Calculated properties

H-capped silicon (100)-(2×1) surface, one H on each atom of the dimers, reaction Si-H* + SiH2I2 → Si-I* + SiH3I, 1.18 nm² cell by r2SCAN+rVV10 (remark: this method missed its lab check on barriers) -> E$_{TS}$ − E$_{IS}$, with the adsorbed state as initial state (IS) 1.42 eV, transition-state level, with the zero of energy at the separated reactants 1.05 eV
H/Ge(110) at a coverage of one H on every top-layer Ge atom, etch step (*Ge)(*GeH)2GeF + HF(g) + H2O(g) → (*Ge)(*GeH)GeF2 + *GeH2 + H2O(g) (HF breaking the Ge-Ge chain bond, with H2O as the proton's relay), 1.36 nm² cell by r2SCAN+rVV10 (remark: this method missed its lab check on barriers) -> E(TS) − E(adsorbed reactants) 2.20 eV, transition-state energy minus the sum of the isolated reactant energies 1.24 eV, reverse barrier height measured from the adsorbed product state 1.18 eV
H-terminated Si$_{0.5}$Ge$_{0.5}$(100)-(2×1) with one H per dimer atom, etch step (*Si)Ge(OH)3 + H2O(g) → *SiH + Ge(OH)4(g) (H2O breaking the last Ge-Si back bond; once the site has reacted with 2 H2O), at the Ge that starts bonded to O at 1.78, O at 1.79, O at 1.80 and Si at 2.39 Å, whose 2.39 Å bond breaks, 1.22 nm² cell by HSE06-D3(BJ)//r2SCAN+rVV10 (remark: r2SCAN+rVV10 missed its lab check on barriers; a higher saddle may lie on the way; one random arrangement of the alloy; the saddle covers only part of the step) -> E(TS) − E(adsorbed reactants) 1.92 eV, transition-state energy minus the sum of the isolated reactant energies 1.48 eV
OH-terminated amorphous HfO$_{2}$ (6.7 OH nm⁻²), reaction HCOOH → O2CH* + H* (by O-H scission), 1.19 nm² cell by r2SCAN+rVV10 (remark: this method missed its lab check on barriers; one patch of a glass that a learned potential made; the saddle may be that of another motion) -> E$_{TS}$ − E$_{IS}$, with the adsorbed state as initial state (IS) 0.40 eV, transition-state level, with the zero of energy at the separated reactants -0.84 eV
clean InP(110), reaction AsH2C(CH3)3(g) → AsHC(CH3)3* + H* (dissociative adsorption; AsHC(CH3)3 goes to the In atom and H to the P atom) at two bonded surface atoms (bare In and bare P), 1.47 nm² cell by RPBE//r2SCAN+rVV10 (remark: r2SCAN+rVV10 missed its lab check on barriers) -> E(TS) − E(adsorbed reactants) 0.97 eV, energy of the activated complex with the isolated reactants taken as zero 0.85 eV, reverse activation barrier E$_{a}$,r 1.11 eV
GaN(0001) with H background coverage around the reaction site, reaction C2H5* → H* + C2H4(g) (β-hydride elimination; the group's β H atom goes to a surface Ga atom that is two bonds from its site) at two neighbouring top atoms (Ga-C2H5 and Ga-H), H on three top atoms in four, 1.05 nm² cell by RPBE//r2SCAN+rVV10 (remark: not checked against measurements) -> E$_{act}$ 1.07 eV, activation energy of the reverse reaction starting from the adsorbed products 0.09 eV, maximum uphill energy along the full pathway through desorption, from any state to any later one 1.07 eV
methylated a-SiO$_{2}$ representing SiOCH, with surface densities of 2.8 nm⁻² for Si-CH$_{3}$ and 1.4 nm⁻² for OH, reaction O-H* + Si2Cl6 → O-SiCl3* + SiHCl3, 1.45 nm² cell by r2SCAN+rVV10 (remark: this method missed its lab check on barriers; one patch of a glass that a learned potential made; the slab may have a lower form) -> E$_{TS}$ − E$_{IS}$, with the adsorbed state as initial state (IS) 1.59 eV, transition-state level, with the zero of energy at the separated reactants 1.06 eV
β-Si$_{3}$N$_{4}$(0001) terminated with 6.0 NH$_{2}$ and 6.0 NH groups per nm², reaction N-Hf(NH2)2(NEtMe)* + NH3 → N-Hf(NH2)3* + HNEtMe (co-reactant's ligand exchange; following N-H* + Hf(NEtMe)4 → N-Hf(NEtMe)3* + HNEtMe and then N-Hf(NEtMe)3* + NH3 → N-Hf(NH2)(NEtMe)2* + HNEtMe and then N-Hf(NH2)(NEtMe)2* + NH3 → N-Hf(NH2)2(NEtMe)* + HNEtMe; the grafted Hf is bonded to one NH and one NH2 of the surface), 1.50 nm² cell by ωB97M-V//r2SCAN+rVV10 (remark: r2SCAN+rVV10 missed its lab check on barriers) -> surface reaction barrier from the adsorbed reactant, E$_{act}$ 0.94 eV, ΔE‡ measured from the infinitely separated reactants 0.38 eV, activation energy of the reverse reaction starting from the adsorbed products 0.55 eV, maximum uphill energy along the full pathway through desorption, from any state to any later one 0.94 eV